Simulation summary

compound; space group; case; functional; remark; result
bare Ru(0001); -; "reaction Ru(EtCp)(dmpd) → C14H19Ru* + H* (by C-H scission; Ru(EtCp)(dmpd) = (2,4-dimethylpentadienyl)(ethylcyclopentadienyl)ruthenium), 1.01 nm² cell"; r²SCAN+rVV10; not checked against measurements; reaction energy (from the separated reactants to the adsorbed products, with the surface annealed) -2.55 eV
detachment of acac from SiH3 in SiH3OC(CH3)(CHC(CH3)(O))* on Mo(321), with both fragments remaining adsorbed; -; acac: acetylacetonate; harmonic transition-state theory on rev-vdW-DF2; "this method missed its lab check on barriers; a lower, chelated state may have been missed; it probably has a faster way to split"; "log10 of the forward rate constant in s⁻¹ (200 °C) 12.2; log10 of the forward rate constant in s⁻¹ (300 °C) 12.4; log10 of the forward rate constant in s⁻¹ (400 °C) 12.5"
hybrid organosilica glass (SiCOH) with CH2 substituted for one in four bridging oxygens (simulation cell Si32C16O48H32); -; reaction Si-C + H2 → Si-H + H-C of one molecule with one Si-C bond, for a single bond of 1.87 Å chosen as representative, the attacked Si having 1 O and 3 C nearest neighbours and the leaving C having 2 H and 2 Si at 109°, 110° and 116° to the bond, before the molecule is introduced; r²SCAN+rVV10; the glass is a bond-switching model; "Bader charge of the attacked Si 2.92 e; Bader charge of the leaving C -1.44 e"
one O atom filling a single Si vacancy 5.4 Å beneath the Sc-terminated (010) facet of ScSi; -; axes c < a < b, O relaxes off the site; rev-vdW-DF2; this method missed its lab check on pure metals; substitution energy (O taken from gaseous H2O minus H2, Si returned to solid Si) 0.07 eV
freestanding (001)-oriented HfO2 thin film 6 cation layers thick, cut from the ferroelectric orthorhombic Pca2_1 phase; -; polar axis [001], coverage of 1 H2O per 26 Å² on each face, with 1 H⁺ per 26 Å² shifted from the positive face to the negative face; r²SCAN+rVV10; not checked against measurements; "mean bond length in cation layer 1 (counted from the polarization's positive face) 2.077 Å; mean bond length in cation layer 2 (counted from the polarization's positive face) 2.133 Å; mean bond length in cation layer 3 (counted from the polarization's positive face) 2.131 Å; mean bond length in cation layer 4 (counted from the polarization's positive face) 2.131 Å; mean bond length in cation layer 5 (counted from the polarization's positive face) 2.132 Å; mean bond length in cation layer 6 (counted from the polarization's positive face) 2.111 Å"
NH3 adsorption on Ge(100)-2×1 with a single H on each atom of every dimer; -; molecular adsorbate, areal density 0.78 nm⁻²; HSE06-D3//r²SCAN+rVV10; not checked against measurements; adsorption energy (negative if bound) -0.28 eV
hydrogenated amorphous silicon nitride (SiN:H) with 20% H (modelled as Si44N62H26); -; one He atom, at one cell's bottleneck, in a ring of 6 Si and 6 N atoms, centred 1.3 Å from the nearest atom of the undisturbed glass, closest contact He to H 1.67 Å; transition-state theory on r²SCAN+rVV10; "not checked against measurements; the glass is a bond-switching model; uncertain by an order of magnitude or more; a real film may be far more permeable"; "log10 of the permeability in mol/(m s Pa) (that cell's, dilute gas, 25 °C) -33.3; log10 of the permeability in mol/(m s Pa) (that cell's, dilute gas, 200 °C) -25.9; log10 of the permeability in mol/(m s Pa) (that cell's, dilute gas, 400 °C) -22.1"
otherwise clean Si(001)-2×1, strained by +1.5% in its plane; -; "reaction SiH2Cl* → SiH2* + Cl* (decomposition of an adsorbed fragment; the group's Cl moves to a surface Si atom that is three or more bonds from its site, and its Si atom bonds to a surface Si atom that is two bonds from its site) at the two atoms of one dimer (Si-SiH2Cl and Si-Cl), 2.44 nm² cell"; transition-state theory on RPBE//r²SCAN+rVV10; "r2SCAN+rVV10 missed its lab check on barriers; a bare dimer is flat rather than buckled in some state; on this stretched face a flat dimer may be lower; the path was followed in a higher electronic state"; "log10 of the rate constant of crossing the barrier in s⁻¹ (from the start of the path, 400 °C) 5.2; log10 of the rate constant of crossing the barrier in s⁻¹ (from the start of the path, 600 °C) 6.8; log10 of the rate constant of crossing the barrier in s⁻¹ (from the start of the path, 800 °C) 7.8; log10 of the rate constant of crossing the barrier in s⁻¹ (from the start of the path, 1000 °C) 8.5"
C in place of one Si atom 3.5 Å below the Ni-terminated δ-Ni2Si(100) surface; -; axes b < a < c; BEEF-vdW on rescaled rev-vdW-DF2 geometries; "the same calculation in rev-vdW-DF2 missed its lab check on pure metals; the clean slab may be magnetic"; substitution energy (C taken from gaseous CH4 minus 2 H2, Si returned to solid Si) 4.37 eV
clean Ir(111) surface after uptake of 5.2 I atoms/nm²; -; removal of one surface atom as IrI3(g), surface area of 0.76 nm² per cell; r²SCAN+rVV10; "not checked against measurements; an upper bound"; removal energy (at the easiest site found, with any ligands taken from the surface) 9.85 eV
monoclinic P21/c HfO2 with 12.5% cation-site Cr doping and 3.12% of O sites vacant for charge compensation; -; zero pressure, one Hf28Cr4O62 SQS; r2SCAN meta-GGA; not checked against measurements; "shortest edge of the pseudocubic cell 5.111 Å; middle edge of the pseudocubic cell 5.127 Å; longest edge of the pseudocubic cell 5.285 Å"
Al-doped Si3Ge (P-4m2, 1.04% of Si sites substituted, 3.8×10²⁰ cm⁻³); -; ordered alloy, periodic array of neutral dopants, site beside 2 Si and 2 Ge, at the undoped r2SCAN lattice, site symmetry mm2, no spin-orbit coupling; LAK on r²SCAN geometries; "the same calculation in HSE06 missed its lab check; another form is close in energy, and other methods may prefer it"; "optical effective mass (undoped host with as many holes in rigid bands) 0.340 m_e; unscreened plasma energy (undoped host with as many holes in rigid bands) 1.24 eV"
amorphous MoO3 with 4.1 OH per nm² (a model of molybdenum's native oxide); -; "reaction Ru(EtCp)(NC4H4) → RuC11H13N(H)* (in which the surface's O-H bond parts, with what it took from the surface in brackets; Ru(EtCp)(NC4H4) = (ethylcyclopentadienyl)(pyrrolyl)ruthenium), 1.46 nm² cell, gas at 10 Pa"; transition-state theory on HSE06-D3(BJ)//r²SCAN+rVV10; "r2SCAN+rVV10 missed its lab check on sticking probabilities; a higher saddle may lie on the way; its electronic state is in doubt; no saddle was found; one patch of a glass that a learned potential made; the product can fall back, so it assumes a further step that takes 1 s"; "log10 of the net rate per site in s⁻¹, ignoring competing reactions (150 °C) 4.0; log10 of the net rate per site in s⁻¹, ignoring competing reactions (250 °C) 0.8; log10 of the net rate per site in s⁻¹, ignoring competing reactions (350 °C) -1.7; log10 of the net rate per site in s⁻¹, ignoring competing reactions (450 °C) -3.5"
Ga–As bond cleavage in Ga(OH)2(H2O)-AsH2 (a cluster model of GaAs) by OH⁻ in aqueous solution; -; reactants plus 4 explicit H2O, etchant conc. 1 M, hydrolysis route; ωB97M-V/C-PCM//B3LYP-D4; "this method missed its lab check; the change with temperature is unreliable; rough, as its top isn't a saddle; the metal has fewer neighbors than in many solids, so may react far more easily than its film; the metal may hold too few waters; ωB97M-V's barriers on metals are below measured ones"; log10 of the Eyring rate per bond in s⁻¹ (80 °C, 1 mol/L of etchant) 0.9
α-quartz SiO2(0001) with 9.7 F per nm²; -; "surface F atom (bonded to Si; level with the surface's top heavy atom; one of 7 alike)"; r²SCAN ΔSCF on r²SCAN+rVV10 geometries; its lab check passed, but had no case like this; core-level F 1s binding energy (from the vacuum level, calibrated to one measured line) 693.46 eV
amorphous InGaZnO4 with a low mass density of 5.53 g cm⁻³; -; "Zn atom (bonded to 4 O; 3.34 Å from the defect) at an O vacancy holding one H (charge +1; as H on metal; the missing O was bonded to 1 Ga and 2 Zn; nearest metals Ga at 1.7 Å, Zn at 1.8 Å, Zn at 2.4 Å, Zn at 3.3 Å and Zn at 3.4 Å)"; r2SCAN meta-GGA; "such values missed their lab check; a learned potential made the glass"; "quadrupole coupling C_Q of ⁶⁷Zn -29.0 MHz; field-gradient asymmetry η 0.88"
Kr–Ag pair (neutral atoms, isolated); -; pair energy minus the sum of the isolated-atom energies, lowest state found; scalar-relativistic MP2; not checked against measurements; interaction energy (3 Å apart) 0.075 eV
wurtzite AlN; P63mc; Na on Al's site, charge -2; DFT (PBEsol); -; "distance from Na to N (the 3 nearest N) 2.15 Å; stretching force constant between Na and N (the 3 nearest N) 5.4 eV/Å²; distance from Na to N (the 4th nearest N) 2.20 Å; stretching force constant between Na and N (the 4th nearest N) 4.0 eV/Å²"
cyclo[CH2CH2CHCHCH] on the Si termination of PtSi(011) (axis setting b < a < c); -; -; rev-vdW-DF2; -; "net Bader charge on the adsorbate -1.17 e; work function change on adsorption (one adsorbate per 1.58 nm²) -0.46 eV; highest harmonic wavenumber of the adsorbate 3019 cm-1"
dissociation of SOI2 into SOI and I in the gas phase; -; -; PBE0-D3(BJ)//ωB97X-D3(BJ); not checked against measurements; bond dissociation energy at 0 K 1.09 eV
amorphous form of Ga2O3; -; "Ga atom (bonded to 5 O; to 4 O without the defect; 2.41 Å from the defect) at interstitial H (charge +1; as a hydroxyl; nearest metals Ga at 2.4 Å, Ga at 2.5 Å, Ga at 2.8 Å, Ga at 3.3 Å and Ga at 3.3 Å)"; HSE06 on r²SCAN geometries; "such values missed their lab check; a learned potential made the glass; includes a lasting rearrangement of the glass; the sign means little, as η is near 1"; quadrupole coupling C_Q of ⁷¹Ga -20.8 MHz
tmeda adsorbed on Co/Si-terminated CoSi(100) precovered with 15.4 Si per nm²; -; 1.56 nm² cell, tmeda: tetramethylethylenediamine; rev-vdW-DF2; "this method missed its lab check on clean surfaces; the surface itself rearranges; an adsorbed state may be short-lived; the layer is metastable"; adsorption energy (negative if bound) -1.21 eV
Cr adatom defect in free-standing monolayer WS2 (2H phase); -; -; dielectric-dependent range-separated hybrid r²SCAN; such values missed their lab check; "transition level above valence band (+1/0) 1.73 eV; transition level below conduction band (+1/0) 1.19 eV; transition level relative to the vacuum level (+1/0) -4.70 eV"
amorphous phase of In-Ga-Zn-O with 2:3:1 cation stoichiometry; -; O atom (bonded to 3 In and 1 Ga at 1.85 to 2.31 Å), pristine structure from quench run 1; LAK on r²SCAN geometries; "such values missed their lab check; a learned potential made the glass"; quadrupole coupling C_Q of ¹⁷O 2.54 MHz
Be–Sn pair (neutral atoms, isolated); -; lowest-energy state found, zero impact parameter, as a function of c.m. collision energy; scalar-relativistic Hartree-Fock; not checked against measurements; "distance of closest approach (at 1 eV) 1.895 Å; distance of closest approach (at 3 eV) 1.714 Å; distance of closest approach (at 10 eV) 1.425 Å; distance of closest approach (at 30 eV) 1.106 Å; distance of closest approach (at 100 eV) 0.808 Å; distance of closest approach (at 300 eV) 0.585 Å"
amorphous phase of In-Ga-Zn-O with 3:1:2 cation stoichiometry; -; "Zn atom (bonded to 4 O; 2.58 Å from the defect) at interstitial H (charge -1; as a hydroxyl; nearest metals Zn at 2.4 Å, Zn at 2.4 Å, Zn at 2.6 Å, In at 2.6 Å and In at 2.7 Å)"; LAK on r²SCAN geometries; "such values missed their lab check; a learned potential made the glass; it may ionize in a larger cell; metals trap two of the electrons, and in HSE06 such forms are almost never as stable as charge +1"; quadrupole coupling C_Q of ⁶⁷Zn 17.1 MHz
gas-phase dissociation HfCpBr3 → HfCpBr2 + Br; -; -; B2GP-PLYP-D3(BJ)//ωB97X-D3(BJ); not checked against measurements; bond dissociation energy at 0 K 4.47 eV
reaction ZrClBr⁺(g) → ZrCl⁺(g) + Br(g); -; -; ωB97M-V//ωB97X-D3(BJ); not checked against measurements; dissociation energy at 0 K 3.97 eV
Si-doped tetragonal ZrO2 (P42/nmc) with 6.25% of the cation sites substituted; -; in-plane cell vectors of the polar phase's (111) plane scaled by -1% biaxial strain, own orientation of lowest energy, one special quasi-random Zr30Si2O64 cell; HSE06 on r²SCAN+rVV10 geometries; not checked against measurements; theoretical band gap (counting any defect levels) 5.7 eV
In2O3 (Ia-3) with Sb on 3.12% of the In sites (9.5×10²⁰ cm⁻³); -; periodic array of neutral dopants, site beside 6 O, at the undoped r2SCAN lattice, site symmetry -3, no spin-orbit coupling; r2SCAN meta-GGA; "the same calculation in HSE06 missed its lab check; another form is close in energy, and other methods may prefer it"; "rise of the absorption edge (undoped host with as many electrons in rigid bands) 1.716 eV; optical effective mass (undoped host with as many electrons in rigid bands) 0.463 m_e; unscreened plasma energy (undoped host with as many electrons in rigid bands) 2.38 eV"
(001)Si/SiO2 structure (model no. 3); -; "Si atom (bonded to 1 H at 1.49 Å, 1 O at 1.62 Å and 2 Si at 2.30 to 2.32 Å; bonded to the added H; 2.6 Å into the Si from the interface) at a regular Si-Si bond with added 2 H (charge 0; 0.6 Å into the Si from the interface) in a stack"; PBEsol ΔSCF on HSE06 geometries; "atoms' shifts narrowly missed their lab check; one small model of the interface; atoms move off their sites; a lower structure may be missing; the frozen core made Si's shifts 12% too large in test molecules"; "core-level Si 2p binding-energy shift (relative to the same atom without the defect) 0.22 eV; initial-state part of the Si 2p shift (relative to the same atom without the defect) 0.03 eV; final-state (screening) part of the Si 2p shift (relative to the same atom without the defect) 0.19 eV"
substitutional Si at a site 4.5 Å below the Pd(111) surface; -; -; rev-vdW-DF2; this method missed its lab check on pure metals; substitution energy (Si taken from solid Si, Pd returned to solid Pd) -1.94 eV